Simulation summary

| compound | space group | functional | formation energy from the elements [eV atom⁻¹] |
|---|---|---|---|
| TaNbP2 | P-6m2 | PET-MAD-S 1.6 (machine-learned potential) | -1.1 |